DFT results

HSE06 gives CaCoO5As (C2/c, monoclinic) a calculated direct gap Eg^dir of 3.17 eV.
r2SCAN+rVV10 predicts that CaPdAs (I41md) has a modulus of rigidity (G) of 31 GPa and an elastic modulus of 83 GPa.
DD-RSH-CAM, as a correction to r2SCAN+rVV10 gives the (010) face of GeSi17C18 (Pm, monoclinic) an IP (DD-RSH-CAM) of 6.35 eV and a DD-RSH-CAM electron affinity of 3.10 eV.
r2SCAN+U predicts that BaV15F48 (P-1) has a formation energy per atom of -3.2 eV/atom.
r2SCAN+rVV10 predicts that the (001) surface of Cs2Cd2Te2S (C2/m) has a surface formation energy of 0.2 J/m².
r2SCAN+U gives Ti13Ba2O22 (Cc, monoclinic) a density ρ of 4.85 g/cm³ and a ΔE vs. competing phases of -27 meV/atom.
r2SCAN+rVV10 predicts that ZrScGe2 (Amm2, orthorhombic) has a bulk modulus B of 116 GPa.
band alignment in G0W0 (on r2SCAN's bands) predicts that the (100) surface of α-PbO2-type GeO2 (Pbcn) has a G0W0 ionization potential of 10.67 eV and an E_vac − E_CBM (G_0W_0) of 5.95 eV.